Calculated properties

WS2 doped to 10^20.7 cm⁻³ with niobium and grown at 1100 °C with the anion chemical potential a fraction 0.65 of the way from the anion-poor to the anion-rich limit; VASP (PBEsol) (remark: an upper limit); log₁₀(compensating charge density/cm⁻³) 12
GaP doped to 10^16.8 cm⁻³ with zinc and grown at 620 °C with the anion chemical potential a fraction 0.8 of the way from the anion-poor to the anion-rich limit; our DFT code (r2SCAN) (remark: an upper limit); log₁₀(compensating charge density/cm⁻³) 12
germanium (dopant: gallium, concentration: 10^20.28 atoms/cm³, growth temperature: 800 °C); our DFT code (r2SCAN) (remark: an upper limit); log₁₀(compensating charge density/cm⁻³) 12
Cu2O grown in a hydrogen ambient (10^−2 bar, 1000 °C, anion share 1) with Na at a doping level of 10^18.3 cm⁻³ and given a post-growth anneal at 775 °C; HSE06 defect energies in mass-action equilibrium (remark: hydrogen from H2 or its compound with the anion, whichever gives it the lower chemical potential); log₁₀(compensating charge density/cm⁻³) 14.98
BAs grown in a hydrogen ambient (10^−2 bar, 900 °C, anion share 1) with Be at a doping level of 10^19.3 cm⁻³ and given a post-growth anneal at 900 °C; VASP (PBEsol) (remark: an upper limit); log₁₀(compensating charge density/cm⁻³) 12
4H-SiC with aluminum doping of 10^18.3 cm⁻³ for a growth temperature of 1700 °C and an anion share of 1; our DFT code (r2SCAN) (remark: an upper limit); log₁₀(compensating charge density/cm⁻³) 12
CuAlO2 containing 10^16.1 Be atoms/cm³, grown at 700 °C, anion richness 1 (0 = anion-poor, 1 = anion-rich) and copper share 1; VASP (PBEsol); log₁₀(compensating charge density/cm⁻³) 14.08; dopant chemical potential relative to saturation -0.501 eV
SnSe doped to 10^17.5 cm⁻³ with sodium and grown at 350 °C with the anion chemical potential a fraction 1 of the way from the anion-poor to the anion-rich limit; VASP (PBEsol with hybrid band edges) (remark: an upper limit); log₁₀(compensating charge density/cm⁻³) 12
germanium (dopant: aluminum, concentration: 10^20.2 atoms/cm³, growth temperature: 580 °C); our DFT code (r2SCAN) (remark: an upper limit); log₁₀(compensating charge density/cm⁻³) 12
WSe2 doped to 10^19.4 cm⁻³ with tantalum and grown at 1000 °C with the anion chemical potential a fraction 0.1 of the way from the anion-poor to the anion-rich limit; VASP (PBEsol with hybrid band edges) (remark: an upper limit); log₁₀(compensating charge density/cm⁻³) 12
GaAs doped to 10^17.6 cm⁻³ with zinc and grown at 500 °C with the anion chemical potential a fraction 0.5 of the way from the anion-poor to the anion-rich limit; HSE (33% exact exchange) defect energies in mass action (remark: an upper limit); log₁₀(compensating charge density/cm⁻³) 12
SnS grown in a hydrogen ambient (10^−2.5 bar, 400 °C, anion share 1) with Li at a doping level of 10^15.8 cm⁻³ and given a post-growth anneal at 275 °C; VASP (PBEsol with hybrid band edges) (remark: hydrogen from H2 or its compound with the anion, whichever gives it the lower chemical potential; an upper limit); log₁₀(compensating charge density/cm⁻³) 12
WS2 incorporating 25% MoS2 and 10^20.62 tantalum atoms per cm³, grown at 800 °C with anion share 1 under a hydrogen pressure of 10^−4 bar and subsequently heat-treated at 675 °C; our DFT code (r2SCAN) (remark: hydrogen from H2 or its compound with the anion, whichever gives it the lower chemical potential; an upper limit); log₁₀(compensating charge density/cm⁻³) 12
SnO doped to 10^19.6 cm⁻³ with lithium and grown at 700 °C with the anion chemical potential a fraction 1 of the way from the anion-poor to the anion-rich limit; our DFT code (r2SCAN) (remark: an upper limit); log₁₀(compensating charge density/cm⁻³) 12
AlSb–GaSb alloy (50% GaSb) doped with Zn to 10^17.6 cm⁻³ and grown at 500 °C at anion share 0.27; HSE (33% exact exchange) defect energies with PBEsol corrections in mass action (remark: an upper limit); log₁₀(compensating charge density/cm⁻³) 12
Ge with 10% Si, doped with 10^20.1 cm⁻³ Ga, grown at 650 °C; VASP (PBEsol) (remark: an upper limit); log₁₀(compensating charge density/cm⁻³) 12